Computed values

- a-InGaZnO (In:Ga:Zn = 5:1:6), random atom, no defects: r2SCAN ΔSCF (remark: not checked against measurements; a learned potential made the glass) Ga 2p BE shift vs. the defect-free film's Ga mean (average of 8 sites) -0.04 eV, Ga 2p core-level shift (CLS) from the mean Ga 2p BE of the defect-free film, minimum across 8 sites -0.20 eV, Ga 2p BE shift vs. the defect-free film's Ga mean (highest of 8 sites) 0.16 eV, 1σ width of the Ga 2p core-level shift (CLS) distribution for 8 sites 0.13 eV, mean Ga 2p core-level binding-energy shift over the 5 sites bonded to 4 O (relative to the Ga mean in the defect-free film) -0.04 eV, mean Ga 2p core-level binding-energy shift over the 3 sites bonded to 5 O (relative to the Ga mean in the defect-free film) -0.03 eV
- amorphous form of Ga2O3, Ga atom (neighbours O at 1.84, 1.92, 1.97 and 2.02 Å; H at 1.71 Å; nearest metal Ga at 2.87 Å; 1.7 Å from the defect) at an O vacancy holding one H (charge +1; as H on metal; the missing O was bonded to 3 Ga; nearest metals Ga at 1.7 Å, Ga at 1.9 Å, Ga at 2.5 Å, Ga at 3.1 Å and Ga at 3.5 Å): LAK ΔSCF on r2SCAN geometries (remark: not checked against measurements; a learned potential made the glass; without the cell's charged background, about 0.2 eV higher per unit of positive charge) Ga 2p chemical shift in binding energy, referenced to the average of all Ga sites in the defect-free film 0.55 eV
- a-InGaZnO (In:Ga:Zn = 1:3:6), Ga atom (neighbours O at 1.83, 1.91, 1.93, 1.99 and 2.08 Å; nearest metal Zn at 2.74 Å), non-defective cell, melt-quench realization 4: r2SCAN ΔSCF (remark: not checked against measurements; a learned potential made the glass) Ga 2p chemical shift in binding energy, referenced to the average of all Ga sites in the defect-free film 0.00 eV
- a-InGaZnO (In:Ga:Zn = 1:1:2), Ga atom (neighbours O at 1.82, 1.83 and 1.85 Å; H at 1.67 Å; nearest metal Zn at 2.97 Å; 1.67 Å from the defect) at an O vacancy holding one H (charge -1; as H on metal; the missing O was bonded to 1 Ga and 2 Zn; nearest metals Ga at 1.8 Å, Zn at 2.0 Å, Zn at 2.6 Å, Zn at 3.2 Å and Zn at 3.7 Å): LAK ΔSCF on r2SCAN geometries (remark: not checked against measurements; a learned potential made the glass; it may ionize in a larger cell; metals trap two of the electrons, and in HSE06 such forms are almost never as stable as charge +1; includes a lasting rearrangement of the glass; without the cell's charged background, about 0.2 eV higher per unit of positive charge) Ga 2p chemical shift in binding energy, referenced to the average of all Ga sites in the defect-free film 0.33 eV
- amorphous form of InGaZnO4, Ga atom (neighbours O at 1.81, 1.86 and 1.88 Å; H at 1.58 Å; nearest metal Ga at 3.17 Å; 1.58 Å from the defect) at an O vacancy holding one H (charge +1; as H on metal; the missing O was bonded to 1 In, 1 Ga and 1 Zn; nearest metals Ga at 1.8 Å, Zn at 2.1 Å, In at 2.4 Å, Zn at 3.0 Å and Ga at 3.5 Å): r2SCAN ΔSCF (remark: not checked against measurements; a learned potential made the glass; includes a lasting rearrangement of the glass; without the cell's charged background, about 0.2 eV higher per unit of positive charge) Ga 2p chemical shift in binding energy, referenced to the average of all Ga sites in the defect-free film 0.35 eV
- a-InGaZnO (In:Ga:Zn = 1:3:2), Ga atom (with a share of the trapped electrons; neighbours O at 1.84, 1.89 and 1.91 Å; nearest metal In at 2.70 Å; 1.37 Å from the defect) at an O vacancy holding one H (charge -1; as H on metal; the missing O was bonded to 3 Ga; nearest metals Ga at 1.4 Å, In at 2.1 Å, Zn at 2.4 Å, Ga at 3.3 Å and Ga at 3.4 Å): HSE06 ΔSCF on r2SCAN geometries (remark: not checked against measurements; a learned potential made the glass; metals trap two of the electrons, and in HSE06 such forms are almost never as stable as charge +1; without the cell's charged background, about 0.2 eV higher per unit of positive charge) Ga 2p chemical shift in binding energy, referenced to the average of all Ga sites in the defect-free film -0.64 eV
- gallium arsenide, (O(As)–V(Ga)) defect complex, charge -2, atom: Ga with 1 O at 2.00 Å and 3 As at 2.47 to 2.51 Å, 2.0 Å from the defect: r2SCAN ΔSCF (remark: such values missed their lab check, which had only other elements; one k-point can split like atoms by about 0.3 eV) Ga 2p XPS chemical shift relative to the defect-free host 0.04 eV, initial-state Ga 2p binding-energy shift with respect to the pristine crystal -0.16 eV, core-hole screening component of the gallium 2p XPS chemical shift vs. the defect-free crystal 0.20 eV
- non-crystalline Ga-Zn oxide of metal composition Ga:Zn = 1:1, Ga atom (with a share of the trapped electrons; neighbours O at 1.88, 1.90 and 1.98 Å; nearest metal Zn at 2.33 Å; 4.4 Å from the defect) at interstitial H (charge -1; as a hydroxyl; nearest metals Zn at 2.3 Å, Ga at 2.3 Å, Ga at 2.5 Å, Ga at 3.2 Å and Zn at 3.3 Å): HSE06 ΔSCF on r2SCAN geometries (remark: not checked against measurements; a learned potential made the glass; it may ionize in a larger cell; metals trap two of the electrons, and in HSE06 such forms are almost never as stable as charge +1; includes a lasting rearrangement of the glass; without the cell's charged background, about 0.2 eV higher per unit of positive charge) Ga 2p chemical shift in binding energy, referenced to the average of all Ga sites in the defect-free film -1.00 eV
- a-InGaZnO (In:Ga:Zn = 2:3:1), Ga atom (with a share of the trapped electrons; neighbours O at 1.89, 1.93 and 1.98 Å; nearest metal Ga at 2.59 Å; 1.46 Å from the defect) at an O vacancy (charge 0; the missing O was bonded to 1 In and 2 Ga; nearest metals Ga at 1.5 Å, Ga at 1.5 Å, In at 2.3 Å, Ga at 2.7 Å and Ga at 3.5 Å): LAK ΔSCF on r2SCAN geometries (remark: not checked against measurements; a learned potential made the glass) Ga 2p chemical shift in binding energy, referenced to the average of all Ga sites in the defect-free film -0.08 eV
- a-InGaZnO (In:Ga:Zn = 2:1:1), Ga atom (with a share of the trapped electrons; neighbours O at 1.81, 1.85 and 1.93 Å; nearest metal In at 2.67 Å; 1.91 Å from the defect) at an O vacancy (charge 0; the missing O was bonded to 3 In and 1 Ga; nearest metals In at 1.8 Å, Ga at 1.9 Å, In at 2.6 Å, In at 3.4 Å and In at 3.6 Å): LAK ΔSCF on r2SCAN geometries (remark: not checked against measurements; a learned potential made the glass) Ga 2p chemical shift in binding energy, referenced to the average of all Ga sites in the defect-free film -0.65 eV
- non-crystalline Ga-Zn oxide of metal composition Ga:Zn = 1:2, Ga atom (with a share of the trapped electrons; neighbours O at 1.89, 1.94 and 1.97 Å; nearest metal Zn at 2.36 Å; 2.51 Å from the defect) at interstitial H (charge -1; as a hydroxyl; nearest metals Ga at 2.3 Å, Ga at 2.5 Å, Ga at 2.6 Å, Zn at 3.1 Å and Zn at 3.1 Å): r2SCAN ΔSCF (remark: not checked against measurements; a learned potential made the glass; metals trap two of the electrons, and in HSE06 such forms are almost never as stable as charge +1; without the cell's charged background, about 0.2 eV higher per unit of positive charge) Ga 2p chemical shift in binding energy, referenced to the average of all Ga sites in the defect-free film -0.78 eV
- gallium phosphide, P(i) defect, charge -1, atom: Ga with 4 P at 2.25 to 2.38 Å, 2.2 Å from the defect: r2SCAN ΔSCF (remark: such values missed their lab check, which had only other elements) Ga 2p XPS chemical shift relative to the defect-free host -0.65 eV, initial-state Ga 2p binding-energy shift with respect to the pristine crystal -0.53 eV, core-hole screening component of the gallium 2p XPS chemical shift vs. the defect-free crystal -0.12 eV
- SiO2 on the polar faces of GaN, Ga atom (bonded to 3 N at 1.89 to 2.00 Å and 1 O at 2.01 Å; 2.2 Å from the defect's centre; 0.4 Å into the GaN from the interface at the N face (000-1) of GaN) at interstitial H (charge +1; 2.5 Å into the GaN from the interface at the N face (000-1) of GaN) in a stack: HSE06 ΔSCF (remark: atoms' shifts narrowly missed their lab check; one small model of the interface) ΔBE(Ga 2p) vs. the interior average of defect-free GaN 1.50 eV
- non-crystalline In-Ga oxide of metal composition In:Ga = 3:1, Ga atom (neighbours O at 1.80, 1.83, 1.86 and 2.10 Å; nearest metal In at 2.92 Å; 3.09 Å from the defect) at an O vacancy (charge +2; the missing O was bonded to 2 In and 1 Ga; nearest metals In at 2.5 Å, In at 2.6 Å, Ga at 2.9 Å, Ga at 3.1 Å and In at 3.5 Å): r2SCAN ΔSCF (remark: not checked against measurements; a learned potential made the glass; without the cell's charged background, about 0.2 eV higher per unit of positive charge) Ga 2p chemical shift in binding energy, referenced to the average of all Ga sites in the defect-free film 0.29 eV
- non-crystalline In-Ga oxide of metal composition In:Ga = 2:1, Ga atom (with a share of the trapped electrons; neighbours O at 1.86, 1.91 and 1.96 Å; nearest metal In at 3.05 Å; 1.78 Å from the defect) at an O vacancy (charge 0; the missing O was bonded to 1 In and 2 Ga; nearest metals In at 1.7 Å, Ga at 1.8 Å, Ga at 2.5 Å, Ga at 3.3 Å and In at 3.4 Å): LAK ΔSCF on r2SCAN geometries (remark: not checked against measurements; a learned potential made the glass; includes a lasting rearrangement of the glass) Ga 2p chemical shift in binding energy, referenced to the average of all Ga sites in the defect-free film -0.65 eV
- amorphous InGaZnO4 with an amorphous Al2O3 overlayer, Ga atom (bonded to 4 O at 1.83 to 1.89 Å; 2.6 Å from the defect's centre; 0.8 Å into the amorphous InGaZnO4 from the interface) at an O vacancy with added 2 H (charge +4; 1.8 Å into the amorphous InGaZnO4 from the interface) in a stack: PBEsol ΔSCF on HSE06 geometries (remark: atoms' shifts narrowly missed their lab check; one small model of the interface; includes a wider rearrangement of the stack; atoms move off their sites; the passivant doesn't stay bonded at the defect; the defect has rebonded away from its first site) Ga 2p core-level shift with respect to the mean binding energy in the interior of a-InGaZnO4 without the defect 0.92 eV, Ga 2p ΔBE (initial-state part, ref. mean BE inside a-InGaZnO4 without the defect) 0.73 eV, final-state contribution to the Ga 2p core-level shift relative to the mean line inside defect-free amorphous InGaZnO4 0.19 eV
- amorphous-SiO2/β-Ga2O3(-201) stack, Ga atom (bonded to 4 O at 1.83 to 1.88 Å; 5.2 Å into the β-Ga2O3 from the interface) in a stack: PBEsol ΔSCF on HSE06 geometries (remark: atoms' shifts narrowly missed their lab check; one small model of the interface) Ga 2p BE shift vs. the mean BE inside β-Ga2O3 0.07 eV, initial-state part of the Ga 2p shift (relative to the mean line inside the β-Ga2O3) 0.16 eV, final-state (screening) part of the Ga 2p shift (relative to the mean line inside the β-Ga2O3) -0.09 eV
- amorphous Ga-Zn oxide (Ga:Zn = 5:1), Ga atom (neighbours O at 1.85, 1.86, 1.91 and 1.92 Å; nearest metal Ga at 3.18 Å; 2.85 Å from the defect) at an O vacancy (charge +2; the missing O was bonded to 2 Ga and 1 Zn; nearest metals Ga at 2.0 Å, Zn at 2.4 Å, Ga at 2.9 Å, Ga at 3.0 Å and Ga at 3.1 Å): LAK ΔSCF on r2SCAN geometries (remark: not checked against measurements; a learned potential made the glass; includes a lasting rearrangement of the glass; without the cell's charged background, about 0.2 eV higher per unit of positive charge) Ga 2p chemical shift in binding energy, referenced to the average of all Ga sites in the defect-free film 0.82 eV
- a-InGaZnO (In:Ga:Zn = 2:1:2), random atom, no defects: r2SCAN ΔSCF (remark: not checked against measurements; a learned potential made the glass) Ga 2p BE shift vs. the defect-free film's Ga mean (average of 8 sites) -0.05 eV, Ga 2p core-level shift (CLS) from the mean Ga 2p BE of the defect-free film, minimum across 8 sites -0.27 eV, Ga 2p BE shift vs. the defect-free film's Ga mean (highest of 8 sites) 0.28 eV, 1σ width of the Ga 2p core-level shift (CLS) distribution for 8 sites 0.18 eV, In 3d BE shift vs. the defect-free film's In mean (average of 8 sites) -0.05 eV, In 3d core-level shift (CLS) from the mean In 3d BE of the defect-free film, minimum across 8 sites -0.40 eV
- a-InGaZnO (In:Ga:Zn = 4:2:3), Ga atom (with a share of the trapped electrons; neighbours O at 1.89, 1.91 and 1.91 Å; nearest metal Zn at 2.71 Å; 1.69 Å from the defect) at an O vacancy (charge 0; the missing O was bonded to 1 In, 1 Ga and 2 Zn; nearest metals Ga at 1.7 Å, Zn at 1.9 Å, Zn at 2.0 Å, In at 2.9 Å and Ga at 3.2 Å): LAK ΔSCF on r2SCAN geometries (remark: not checked against measurements; a learned potential made the glass) Ga 2p chemical shift in binding energy, referenced to the average of all Ga sites in the defect-free film -0.13 eV
- a-InGaZnO (In:Ga:Zn = 1:4:1), nearest metal to an H on metal at interstitial H (charge -1): HSE06 ΔSCF on r2SCAN geometries (remark: not checked against measurements; a learned potential made the glass; without the cell's charged background, about 0.2 eV higher per unit of positive charge; some sites include a lasting rearrangement of the glass; most sites probably have a lower form) mean Ga 2p core-level binding-energy shift over 6 Ga sites (relative to the Ga mean in the defect-free film) -0.40 eV, minimum Ga 2p core-level binding-energy shift over 6 Ga sites (relative to the Ga mean in the defect-free film) -0.73 eV, highest Ga 2p core-level shift among 6 Ga sites, relative to the mean Ga 2p binding energy of the defect-free film -0.20 eV
- gallium nitride, Ru(Ga) defect, charge +1, atom: Ga with 4 N at 1.93 to 1.98 Å, 3.2 Å from the defect: PBEsol ΔSCF on r2SCAN geometries (remark: such values missed their lab check, which had only other elements) Ga 2p XPS chemical shift relative to the defect-free host 0.38 eV
- non-crystalline Ga-Zn oxide of metal composition Ga:Zn = 2:1, nearest metal to an H on metal at an O vacancy holding one H (charge +1): r2SCAN ΔSCF (remark: not checked against measurements; a learned potential made the glass; without the cell's charged background, about 0.2 eV higher per unit of positive charge; some sites include a lasting rearrangement of the glass) mean Ga 2p core-level binding-energy shift over 6 Ga sites (relative to the Ga mean in the defect-free film) -0.12 eV, minimum Ga 2p core-level binding-energy shift over 6 Ga sites (relative to the Ga mean in the defect-free film) -0.98 eV, highest Ga 2p core-level shift among 6 Ga sites, relative to the mean Ga 2p binding energy of the defect-free film 0.46 eV